First-principles data

HSE06 predicts that a (11-20)-oriented KLaS2 surface (space group R-3m) (d_slab = 10.6 Å) has a calculated smallest direct gap of 3.080 eV.
r2SCAN gives La2TiIr4Ge3 (space group C222) a lattice constant a of 5.929 Å, a lattice constant b of 5.930 Å and a lattice constant c of 10.70 Å.
PBEsol predicts that Cu3SiTe4 (space group I-42m) has a density of states within about 0.4 eV of the Fermi level of 0.418 states/eV per atom.
HSE06 gives ScMnGe (space group I4/mmm) (remark: doubtful: it includes the strain energy of another functional's geometry) a formation energy of -0.41 eV/atom.
r2SCAN predicts that a Mn_Si center in wurtz-stannite Cu2CdSiS4 (substituted fraction x = 1/4) has a substitution energy of 0.49 eV.
SOGGA gives Tl16AlGa (space group C2/m) (remark: doubtful: it includes the strain energy of another functional's geometry) an energy of mixing from Tl8Al and Tl8Ga in the I4/mmm structure of 0.006 meV/atom.
PBEsol predicts that TiTaPt2Al4 (space group Pmm2) has a volume of 15.5 Å³/atom.
PET-MAD-S 1.6+D3(BJ) (machine-learned potential) predicts that H3SBr (space group R3m) (remark: doubtful: it relaxed to a cell whose proportions differ from the given one's by over 8%) has an elastic constant C44 of 10.25 GPa and a Poisson's ratio (Hill average) of 0.274.